Computed values

Compound & Space group & Theory & Computed direct gap E$_{g}$,dir [eV] \\
\hline
rhombohedral SrPbHfZrO$_{6}$ & R3m & HSE06@PBE & 5.550 \\